Calculated properties

crystal; symmetry; system; functional; remark; total spin magnetic moment of the cell [μB]; max. atomic spin moment ms [μB]
α-cristobalite GeO2; -; Ga_Ge defect, 12.5% Ga; GGA-PBEsol; -; 1; 0.157
InGaO3; R3c; Mo substituting for In, 25% Mo; GGA-PBE; -; 2.951; 2.277
Mg2Hg3STe4; Cm; neutral Mg vacancy (next to 4 Te), 30-atom cell; GGA-PBE; doubtful; 0.280; 0.031
ordered Na0.5Li0.5Ta0.5Nb0.5O3; #146; neutral V_Na defect, 40-atom cell; GGA-PBEsol; -; 0.985; 0.069
BN; #187; O_N defect (site 1 of 2), 1 in 24; rVV10; -; 1; 0.037
ordered Mg0.5Zn0.5O; #187; Cu_Mg defect, 1 in 8; vdW-DF-cx; -; 1; 0.576
ordered InP0.8Sb0.2; #82; neutral V_In defect (next to 4 P), 30-atom cell; GGA-PBEsol; doubtful; 0.366; 0.025
spinel CoCr2O4; Fd-3m; neutral Co vacancy, 28-atom cell; GGA-PBEsol; -; 31; 2.694
SnSe2; #122; P_Se defect, 1 in 20; GGA-PBEsol; -; 1; 0.811
Cd3MgZn2S4Se2; P3m1; neutral Zn vacancy (next to 4 S), 36-atom cell; DFT-LDA; doubtful: the moment doesn't fit the electron count, so bands are partly filled on this k-mesh; 1.514; 0.198
ordered Zr0.25Ti0.75O2; #65; neutral V_Ti defect (site 2 of 2), 24-atom cell; GGA-PBEsol; -; 3.97; 0.466
MgGeP2; I-42d; neutral P vacancy, 32-atom cell; r2SCAN+D3(BJ); -; 0.998; 0.126
InMn2LiTe4; #121; neutral V_Mn defect, 32-atom cell; GGA-PBE; -; 3; 4.024
MoO3-II; -; H_O defect (site 2 of 3), 1 in 24; DFT-LDA; doubtful: the moment doesn't fit the electron count, so bands are partly filled on this k-mesh; 0.555; 0.145
CaC2-type BaO2; -; F_O defect, 10% F; GGA-PBEsol; doubtful: the moment doesn't fit the electron count, so bands are partly filled on this k-mesh; 0.840; 0.543
1T-SnSSe; -; P_Se defect, under +0.75% of biaxial strain in the (0001) plane, 11.1% P; PBE+D3(BJ); doubtful: the moment doesn't fit the electron count, so bands are partly filled on this k-mesh; 0.527; 0.114
MnS; #166; neutral S_i defect, 28-atom cell; GGA-PBE; -; 0.000; 4.352
MgSbF5; P21/c; Ag substituting for Mg, 1 in 4; WC; -; 1; 0.508
Gd2O3; Ia-3; Y substituting for Gd (site 2 of 2), 1 in 16; r²SCAN; -; 105; 6.853
ordered Ga0.25Al0.75N; #111; neutral N_i defect, under -3% of biaxial strain in the (001) plane, 32-atom cell; GGA-PBEsol; -; 1; 0.404
Cr2MgO4; #227; Mn_Cr defect, 12.5% Mn; r²SCAN; not the ground state; 25; 3.760
Ni2SiO4; #227; neutral V_O defect, 28-atom cell; GGA-PBE; doubtful: the moment doesn't fit the electron count, so bands are partly filled on this k-mesh; 15.52; 1.579
PdCs2Cl4; #123; neutral V_Cl defect, 28-atom cell; GGA-PBE; -; 1; 0.670
stishovite (SiO2); #136; Nb_Si defect, 1 in 8; mBJ; -; 1; 0.847